transition-state theory on optB88-vdW//r2SCAN+rVV10 predicts that the reaction O-[C3H9Si]* + Ru(EtCp)2 → O-Ru(EtCp)* + [C3H9Si]EtCp (Ru(EtCp)2 = bis(ethylcyclopentadienyl)ruthenium) at a full inhibitor layer of hexamethyldisilazane (bound by SiMe3(NHSiMe3) + H* → SiC3H9* + SiC3H11N; 2.8 per nm²) on amorphous SiO2 with 4.1×10¹⁴ OH/cm² (1.45 nm² surface unit cell, gas-phase pressure of 10 Pa) (remark: not checked against measurements; from a constrained structure, not a true saddle; one patch of a glass that a learned potential made; the final products' energy is unknown; the slab has a lower form; with estimated vibrations) has a log10(net TOF / s⁻¹) at 150 °C, without competing reactions of -44.0, a log10(net TOF / s⁻¹) at 250 °C, without competing reactions of -36.3 and a log10(net TOF / s⁻¹) at 350 °C, without competing reactions of -30.9.

r2SCAN+rVV10 predicts that RuO4/O-terminated TiN(111), the O filling every site of the would-be next N layer (molecular adsorption, coverage 1.08 nm⁻²) (remark: an idealized termination; a bond of the surface opens) has a surface deformation energy of 4.45 eV, a deformation energy of the adsorbate of 3.16 eV, an adsorbate-slab interaction energy, excluding deformation energies of -10.77 eV, a nonlocal vdW term of the adsorption energy of -0.05 eV, a zero-point vibrational energy difference upon adsorption of -0.02 eV and a highest harmonic vibrational frequency of the adsorbate of 968 cm⁻¹.

r2SCAN on HSE06 geometries gives Al on the N site in w-AlN (charge -1, spin 1/2, about Cs symmetry, nucleus: Al with 4 N at 1.86 to 1.90 Å, 4.84 Å from the atom with the most spin, mean of 2 alike) a ²⁷Al C_Q of 2.73 MHz and a Voronoi spin population of the atom of 0.008 electrons.

harmonic transition-state theory on r2SCAN+rVV10//rev-vdW-DF2 gives *CH3C(CH3)O → *CH3C(CH2)O + *H over Ru(0001) (remark: the same calculation in rev-vdW-DF2 missed its lab check on barriers) a 200 °C forward rate constant, log10(k/s⁻¹) of 11.3, a 300 °C forward rate constant, log10(k/s⁻¹) of 11.6, a 400 °C forward rate constant, log10(k/s⁻¹) of 11.8, a log10(k_rev/s⁻¹) at 300 °C, per site at unit coverages of 4.3 and a log10 of the reactive sticking coefficient at 300 °C of 0.0.

ωB97M-V//ωB97X-D3(BJ) predicts that the gas-phase dissociation AlMeI⁺ → AlMe + I⁺ (remark: not checked against measurements) has a ΔE_diss(0 K) of 5.69 eV.

LDA predicts that TiO2 in the rutile structure with La on 2 of the Ti sites and Cl on 2 of the O sites in 8 formula units (lowest-energy configuration found, relaxed to zero stress, space group P1, ideal rutile axes with a ≤ b, single domain at 0 K and constant strain) (remark: the same calculation in r2SCAN+rVV10 missed its lab check; the rutile cell is probably only metastable; the rutile cell is partly reconstructed; undoped rutile TiO2 comes out much too soft) has a differential permittivity along a averaged over fields from −1 to +1 MV/cm of 27.0, a polarization change ΔP along a under 1 MV/cm applied in the dielectrically stiffer sense of 2.30 μC cm⁻², a dielectric energy density under 1 MV/cm applied in the less polarizable sense along a of 1.15 J/cm³, an induced dipole moment per unit volume along a at 1 MV/cm (softer bias polarity) of 2.31 μC cm⁻² and an energy storage density at 1 MV/cm along the a axis, in the softer sense of 1.15 J/cm³.

transition-state theory on ωB97M-V//r2SCAN+rVV10 predicts that the reaction GeH4(g) + Cl* → H* + GeH3Cl(g) (exchange with a surface group; the two bonds swap partners) at a surface Si atom on Cl-covered Si(001)-2×1, strained by −1.5% in its plane (2.29 nm² cell) (remark: not checked against measurements) has a log₁₀ of the rate of crossing the barrier from the gas, per free site, in s⁻¹, at p = 1 Torr and T = 400 °C of -9.4, a log₁₀ of the rate of crossing the barrier from the gas, per free site, in s⁻¹, at p = 1 Torr and T = 600 °C of -6.5, a log₁₀ of the rate of crossing the barrier from the gas, per free site, in s⁻¹, at p = 1 Torr and T = 800 °C of -4.6 and a log₁₀ of the rate of crossing the barrier from the gas, per free site, in s⁻¹, at p = 1 Torr and T = 1000 °C of -3.3.

HSE06 gives Cu replacing Mg in periclase (MgO) (lowest-energy configuration for each charge state) (remark: not checked against measurements) a charge-state transition level (0/+) referenced to the VBM of 1.39 eV, a pressure coefficient of ε(+1/0) − E_V of 11 meV/GPa and a pressure coefficient of the (+1/0) transition level relative to the conduction band, as depth below the CBM of 54 meV/GPa.

transition-state theory on ωB97M-V//r2SCAN+rVV10 predicts that MoO2Cl2 adsorbed on a full inhibitor layer of butanethiol (bound by BuSH + OH* → C4H9S* + H2O; 3.0 per nm²), less one molecule per cell, on monoclinic ZrO2(-111), hydroxylated (4.5 bridging OH per nm²) (1.33 nm² surface unit cell, gas-phase pressure of 10 Pa) (remark: not checked against measurements; with estimated vibrations) has a log10 of the equilibrium site occupancy (fraction of sites) by the intact molecule at 400 °C, neglecting reactions of 0.0.

r2SCAN predicts that Zr2Ni12P7 (space group P-6) (r2SCAN structure) has a ballistic conductance per unit area across the (0001) plane of 0.255 ×10¹⁵ S/m², a ballistic conductance per unit area across the (10-10) plane of 0.138 ×10¹⁵ S/m², a ballistic conductance per unit area across the (11-20) plane of 0.137 ×10¹⁵ S/m² and a ballistic conductance per unit area across the (10-11) plane of 0.245 ×10¹⁵ S/m².

transition-state theory on optB88-vdW//r2SCAN+rVV10 gives the reaction O-H* + AlMe2(OiPr) → O-AlMe2* + iPrOH (AlMe2(OiPr) = isopropoxodimethylaluminium) at a full inhibitor layer of acetylacetone (enol) (bound by Hacac + OH* → C5H7O2* + H2O; 3.6 per nm²) on amorphous Al2O3 with 7.2×10¹⁴ OH/cm² (1.11 nm² surface unit cell, gas-phase pressure of 10 Pa) (remark: not checked against measurements; one patch of a glass that a learned potential made; the slab has a lower form; with estimated vibrations) a log10(net TOF / s⁻¹) at 150 °C, without competing reactions of -12.6, a log10(net TOF / s⁻¹) at 250 °C, without competing reactions of -8.3 and a log10(net TOF / s⁻¹) at 350 °C, without competing reactions of -7.3.

PBEsol gives H at the Σ13 (431)[-111] symmetric tilt grain boundary in fcc Cu (one solute atom per 0.98 nm²) (remark: the same calculation in r2SCAN missed its lab check) an E_seg at the most stable segregation site, relative to an interstitial site in bulk Cu (negative if bound) of -0.18 eV.